pristine rutile SnO<sub>2</sub>(110), top Sn atom (originally bonded to 5 O) carrying 2 dmae (the surface has 2 H on its O atoms; dmae = 2-dimethylaminoethoxide), A = 1.29 nm² per surface cell; r2SCAN+rVV10 (remark: a state may be metastable; crowded by its periodic images; sensitive to the slab's thickness); Bader charge on Sn 2.58 e; total ligand charge from Bader analysis -1.04 e; distance the Sn atom is displaced outwards 0.21 angstrom; length of the shortest bond between Sn and a surface atom 2.03 angstrom; number of bonds still linking the Sn atom to the surface 4